{"compound": "free-standing wz-GaN(0001) (bulk space group P6_3mc, thickness of 4 cation layers)", "system": "bare, faces named by its polarization as cut", "method": "r2SCAN+rVV10", "remark": "not checked against measurements; the film left that phase as it relaxed, and what it became depends on the search", "mean d(M–N_3c) at the P⁺ surface [Å]": 1.84, "mean Bader charge of 3-coordinate nitrogen at the positively polarised face [e]": -1.63}